Q: What does r²SCAN+D4 give for P(2 2 -1) surface (C2/m)?
A: The γ_surf is 0.14 J/m^2.

Task: estimate the DFT (r2SCAN) result for Cu3AsO4(1 1 1) surface (I-42m) (remark: perhaps lowered by a distortion).
Answer: γ_surf 0.07 J/m^2

Q: What does DFT (r2SCAN) give for the (2 1 0) surface of LiCaSb (lithium calcium antimonide) (Pnma)?
A: The γ_surf is 0.67 J/m^2.

Q: What does DFT (r2SCAN) give for the (2 1 2) surface of Ru-In compound RuIn3 (P42/mnm) (remark: may be polar)?
A: The γ_surf is 1.17 J/m^2.

Task: estimate the DFT (r2SCAN) result for the (001) surface of Ti3B4 (Immm).
Answer: γ_surf 2.32 J/m^2

Q: What does DFT (r2SCAN) give for Ca2SrBaSi2O8(0001) surface (P-3) (remark: perhaps lowered by a distortion)?
A: The γ_surf is 0.79 J/m^2.

Task: estimate the DFT-PBEsol result for the (1 1 1) surface of CaNbO3 (calcium niobium oxide) (Pnma).
Answer: γ_surf 1.44 J/m^2

Q: What does DFT (r2SCAN) give for the (0 2 1) surface of Ba-Rh-Sn compound Ba2Rh3Sn5 (Ibam)?
A: The γ_surf is 0.79 J/m^2.